Task: estimate the r2SCAN meta-GGA result for CdI2-type rhodium ditelluride.
Answer: ρ 8.02 g/cm³, decomposition energy ΔE_d (compound minus competing phases) 35 meV per atom, cohesive energy 3.76 eV atom⁻¹ and total DOS at the Fermi energy 0.55 per eV per atom
Measurements on RhTe2 (P-3m1) find a density of 8.26 g/cm³ (X-ray density).

Task: estimate the DFT (PBEsol) result for LaScSb [I4/mmm] (remark: the magnetic order is undecided).
Answer: total magnetic moment per atom 0.14 μB per atom

Task: estimate the r²SCAN+rVV10 result for KCoO2 [R-3m].
Answer: total magnetic moment per atom 0.00 μB per atom

Q: What does r²SCAN+rVV10 give for Cs₂SeS [Imm2]?
A: The E_f is -1.13 eV atom⁻¹.

Q: What does r2SCAN meta-GGA give for Pt₄Mn [I4/m]?
A: The total magnetic moment per atom is 0.00 μB per atom.

Task: estimate the r2SCAN meta-GGA result for Ni₂La₂Br [Ama2].
Answer: phonon-limited resistivity at 300 K along the most conductive direction (r2SCAN) 82.64 micro-ohm cm, resistivity ratio of the least conductive to the most conductive direction at the r2SCAN level 18.15, r2SCAN electron-phonon resistivity at 77 K in the Ziman approximation 26.95 micro-ohm cm, r2SCAN phonon-limited TCR at 300 K 0.349 % per K, τ_Drude (300 K, r2SCAN) 11.4 fs and r2SCAN plasma frequency 1.78 eV

Q: What does linear response in PBEsol give for L12 hafnium trialuminide?
A: The electron-phonon coupling strength is 0.36.

Task: estimate the r2SCAN meta-GGA result for Be₂Zr₂SiB [Pmmn].
Answer: volume 13.1 Å3/atom

Task: estimate the r²SCAN, for one domain at 0 K result for TaLiO₂ [R3m].
Answer: magnitude of the longitudinal piezoelectric coefficient d_33 along c 0.3 pC/N

Task: estimate the r²SCAN+D4 result for Cu₄SI₂ [C2].
Answer: E_f -0.15 eV atom⁻¹

Q: What does DFT (PBEsol) give for Al₃Ga₂Pt₃Si [Imm2] (wavelength: 532, thickness: 10)?
A: The metric chroma (C*) is 33, the solar absorption efficiency of a flat surface is 26 %, the visible light transmittance of a film 10 nm thick is 56 % and the reflectance contrast between polarisations at 532 nm is 6 points.

Q: What does r²SCAN+rVV10 give for Y₂PoS [R3̄m]?
A: The ρ is 6.76 g/cm³, the decomposition energy ΔE_d (compound minus competing phases) is 20 meV per atom, the cohesive energy is 5.32 eV atom⁻¹ and the total DOS at the Fermi energy is 0.21 per eV per atom.

Task: estimate the r2SCAN meta-GGA result for Cu₆TlS₄ [I4/mmm].
Answer: total magnetic moment per atom 0.00 μB per atom

Q: What does DFT (PBEsol) give for VTaP [I4/mmm]?
A: The volume is 13.7 Å3/atom.

Q: What does DFT (PBEsol) give for In₃Pd₅MgSi [R3m]?
A: The E_f is -0.56 eV atom⁻¹.

Q: What does r2SCAN meta-GGA give for YTlSe₂ [R3̄m]?
A: The total magnetic moment per atom is 0.00 μB per atom.

Task: estimate the r²SCAN+rVV10 with independent particles and HSE06's gap, where absorption reaches 1 per μm result for Sn₂Hg₃Rb₂F₁₂ [C2/m] (remark: by direct transitions alone, 0.07 eV above the indirect gap).
Answer: photon energy at α = 1 × 10⁴ cm⁻¹ 3.23 eV

Task: estimate the r2SCAN meta-GGA result for Co₂MnB₄ [Immm].
Answer: root-mean-square band velocity at E_F 2.81 10⁵ m/s and majority-spin plasma frequency squared minus minority-spin plasma frequency squared 0.0 eV²

Task: estimate the DFT (PBE) result for GaSrGeH [P3m1].
Answer: total magnetic moment per atom 0.00 μB per atom

Q: What does r²SCAN, of the electrons alone, at long wavelengths give for vanadium dioxyfluoride (VO₂F) [Cc]?
A: The index of refraction (n) is 2.035 and the optical anisotropy Δn is 0.488.

Q: What does a calculation of effective masses (r²SCAN on HSE06's structure, without spin-orbit coupling) give for BaAl₂O₇B₂ [R32]?
A: The mean hole effective mass m_h* is 7.89 m_0, the electron density-of-states effective mass is 0.54 m_0, the effective electron mass m_n* in the direction of lowest mass is 0.52 m_0, the maximum directional electron effective mass is 0.56 m_0, the energy of the next band above the CBM at the same k-point, relative to the CBM is 1.61 eV and the hole density-of-states effective mass is 17.97 m_0.

Task: estimate the the Bethe-Salpeter equation (on r²SCAN's bands) result for PdNa₂O₃ [C2/m].
Answer: E_b^BSE (lowest singlet exciton) 0.932 eV, E(first bright exciton) − E(S_1) 169 meV, total oscillator strength of the first bright excitonic transition 0.17 per nm³, first bright exciton's oscillator strength in its most strongly absorbed polarisation 0.5 per nm³ and singlet–triplet energy gap ΔE_ST 427.7 meV

Task: estimate the r2SCAN meta-GGA result for CsAcAu2Hg2 [P-3m1].
Answer: volume 32.6 Å3/atom

Task: estimate the r2SCAN meta-GGA result for beryllia (BeO) [Pbca].
Answer: calculated band gap 8.15 eV
As measured, BeO (P63mc) has a band gap of 10.6 eV.

Q: What does r²SCAN+rVV10 give for Ba₂Se₂S [I4₁md]?
A: The volume is 29.8 Å3/atom.

Q: What does r2SCAN meta-GGA give for InNb₂TaC₂ [R3m]?
A: The root-mean-square band velocity at E_F is 3.34 10⁵ m/s.

Q: What does r2SCAN meta-GGA give for Pt₅CaP [P4/mmm]?
A: The ρ is 15.41 g/cm³, the cohesive energy is 5.49 eV atom⁻¹ and the total DOS at the Fermi energy is 0.34 per eV per atom.

Q: What does r²SCAN+rVV10 give for Sn₂RbIBr₄ [I4/mcm]?
A: The calculated band gap is 1.99 eV.

Q: What does r2SCAN meta-GGA give for ThPd2Ge2 [I4/mmm]?
A: The total magnetic moment per atom is 0.00 μB per atom.

Task: estimate the r²SCAN+rVV10 result for spinel magnesium indium selenide.
Answer: volume 25.7 Å3/atom

Task: estimate the a calculation of effective masses (r²SCAN on HSE06's structure, without spin-orbit coupling) result for ZnSiAs2 [P-42c].
Answer: energy separation between the VBM and the opposite-spin valence band edge 0.00 eV and r2SCAN mean effective mass m* of the heavier carrier type 0.34 m_0

Q: What does r²SCAN+rVV10 give for Ba2BiScO5 [I4mm]?
A: The decomposition energy ΔE_d (compound minus competing phases) is 27 meV per atom.